Simulation summary

Formula; System; Theory; Remark; Optical effective mass for the same electron doping modeled by a rigid Fermi-level shift in the undoped host [m_e]; Unscreened plasma frequency ħω_p (rigid-band model of the undoped host, same electron density) [eV]
cubic SrTiO3 (Pm-3m) doped with F on 2.08% of the O sites (1.0×10²¹ cm⁻³); without spin-orbit coupling, periodic arrangement of neutral dopant atoms, undoped bulk r2SCAN cell dimensions; LAK on r²SCAN geometries; "the same calculation in HSE06 missed its lab check; forms that distort the whole host were lower"; 0.769; 1.37
cubic SrTiO3 (Pm-3m) with La on 6.25% of the Sr sites (1.0×10²¹ cm⁻³); periodic array of neutral dopants, at the undoped r2SCAN lattice, no spin-orbit coupling; TASK on r²SCAN geometries; "the same calculation in HSE06 missed its lab check; forms that distort the whole host were lower"; 0.761; 1.38